When monoclinic Na3B3O8H4 in Cc, monoclinic is calculated with r²SCAN (remark: signs depend on the cell's orientation), the piezoelectric strain coefficient (d31) is -2.6 pC/N, the piezoelectric strain coefficient (d32) is 10.4 pC/N, the piezoelectric strain coefficient (d33) is -10.2 pC/N and the piezoelectric strain coefficient (d35) is -1.1 pC/N.

We ran r²SCAN on orthorhombic AlLaBaO4 in P2_12_12_1, orthorhombic (remark: signs depend on the cell's orientation) and found that its piezoelectric strain coefficient (d14) is -1.3 pC/N, its piezoelectric strain coefficient (d25) is -1.9 pC/N and its piezoelectric strain coefficient (d36) is -0.2 pC/N.

When rhombohedral Mg2TeSe in R3m, rhombohedral is calculated with r2SCAN+rVV10 and r2SCAN (remark: signs depend on the cell's orientation), the piezoelectric strain coefficient (d15) is -5.0 pC/N, the piezoelectric strain coefficient (d22) is -3.1 pC/N, the piezoelectric strain coefficient (d31) is -2.4 pC/N and the piezoelectric strain coefficient (d33) is 5.2 pC/N.

We ran r²SCAN on Ta3AsP6O24 in R3 (remark: signs depend on the cell's orientation) and found that its piezoelectric strain coefficient (d11) is -9.1 pC/N, its piezoelectric strain coefficient (d14) is 1.1 pC/N, its piezoelectric strain coefficient (d15) is -1.1 pC/N, its piezoelectric strain coefficient (d22) is -7.8 pC/N, its piezoelectric strain coefficient (d31) is -2.1 pC/N and its piezoelectric strain coefficient (d33) is 4.4 pC/N.

We ran r2SCAN+rVV10 and r2SCAN on hexagonal InS in P-6m2, hexagonal (remark: signs depend on the cell's orientation) and found that its piezoelectric strain coefficient (d22) is -0.2 pC/N.

We ran r2SCAN+rVV10 and r2SCAN on Al2SnTe in I-42d (remark: signs depend on the cell's orientation) and found that its piezoelectric strain coefficient (d14) is 6.3 pC/N and its piezoelectric strain coefficient (d36) is 5.2 pC/N.

When rhombohedral NaH6TeO6F in R3, rhombohedral is calculated with r2SCAN+rVV10 and r2SCAN (remark: signs depend on the cell's orientation), the piezoelectric strain coefficient (d11) is -2.2 pC/N, the piezoelectric strain coefficient (d14) is -0.1 pC/N, the piezoelectric strain coefficient (d15) is -0.8 pC/N, the piezoelectric strain coefficient (d22) is -0.5 pC/N, the piezoelectric strain coefficient (d31) is 0.7 pC/N and the piezoelectric strain coefficient (d33) is 7.2 pC/N.

We ran r²SCAN on orthorhombic SnMgSr2O5 in Cmc2_1, orthorhombic (remark: signs depend on the cell's orientation) and found that its piezoelectric strain coefficient (d15) is 4.1 pC/N, its piezoelectric strain coefficient (d24) is 1.8 pC/N, its piezoelectric strain coefficient (d31) is -0.5 pC/N, its piezoelectric strain coefficient (d32) is -5.1 pC/N and its piezoelectric strain coefficient (d33) is 22.8 pC/N.

When monoclinic Ta2FeS6 in Cm, monoclinic is calculated with r2SCAN+rVV10 and r2SCAN (remark: signs depend on the cell's orientation), the piezoelectric strain coefficient (d31) is 0.1 pC/N, the piezoelectric strain coefficient (d32) is 0.0 pC/N, the piezoelectric strain coefficient (d33) is -1.7 pC/N and the piezoelectric strain coefficient (d35) is 0.1 pC/N.

When ZnIn2Te2S2 in P1 is calculated with r2SCAN+rVV10 and r2SCAN (remark: signs depend on the cell's orientation), the piezoelectric strain coefficient (d11) is 2.6 pC/N, the piezoelectric strain coefficient (d12) is -0.9 pC/N, the piezoelectric strain coefficient (d13) is -0.7 pC/N, the piezoelectric strain coefficient (d14) is 5.3 pC/N, the piezoelectric strain coefficient (d15) is -2.3 pC/N and the piezoelectric strain coefficient (d16) is -0.6 pC/N.

When half-Heusler IrTaGe is calculated with r²SCAN (remark: signs depend on the cell's orientation), the piezoelectric strain coefficient (d14) is 0.1 pC/N.

When stillwellite (CeSiBO5) in P3_1, trigonal is calculated with r2SCAN+U and HSE06 (remark: signs depend on the cell's orientation), the piezoelectric strain coefficient (d11) is 1.5 pC/N, the piezoelectric strain coefficient (d14) is 0.9 pC/N, the piezoelectric strain coefficient (d15) is -0.7 pC/N, the piezoelectric strain coefficient (d22) is -0.2 pC/N, the piezoelectric strain coefficient (d31) is -1.3 pC/N and the piezoelectric strain coefficient (d33) is 1.6 pC/N.

When monoclinic TaMgLaSrO6 in Pc, monoclinic is calculated with r²SCAN (remark: signs depend on the cell's orientation), the piezoelectric strain coefficient (d31) is 0.7 pC/N, the piezoelectric strain coefficient (d32) is -0.5 pC/N, the piezoelectric strain coefficient (d33) is -0.9 pC/N and the piezoelectric strain coefficient (d35) is -0.5 pC/N.

We ran r²SCAN on Ti3SnO8 in P2 (remark: signs depend on the cell's orientation) and found that its piezoelectric strain coefficient (d14) is -4.2 pC/N, its piezoelectric strain coefficient (d16) is 22.9 pC/N, its piezoelectric strain coefficient (d21) is -1.1 pC/N, its piezoelectric strain coefficient (d22) is 3.7 pC/N, its piezoelectric strain coefficient (d23) is 1.1 pC/N and its piezoelectric strain coefficient (d25) is 0.3 pC/N.

We ran r²SCAN on sodalite-type Li4Be3P3O12Cl (remark: signs depend on the cell's orientation) and found that its piezoelectric strain coefficient (d14) is 1.8 pC/N.

We ran r2SCAN+rVV10 and r2SCAN on trigonal Nb3SBr7 in P3m1, trigonal (remark: signs depend on the cell's orientation) and found that its piezoelectric strain coefficient (d15) is 4.6 pC/N, its piezoelectric strain coefficient (d22) is 1.7 pC/N, its piezoelectric strain coefficient (d31) is -0.7 pC/N and its piezoelectric strain coefficient (d33) is 6.3 pC/N.